{"formula": "underdense amorphous InGaZnO₄ of density 5.53 g/cm³", "case": "O atom (bonded to 3 Ga; 3.86 Å from the defect) at interstitial H (charge +1; as a hydroxyl; nearest metals In at 2.6 Å, Ga at 2.6 Å, In at 3.0 Å, Ga at 3.0 Å and Zn at 3.5 Å)", "xc": "r²SCAN", "remark": "such values missed their lab check; a learned potential made the glass; includes a lasting rearrangement of the glass", "quadrupole coupling C_Q of ¹⁷O [MHz]": 4.79, "field-gradient asymmetry η": 0.69}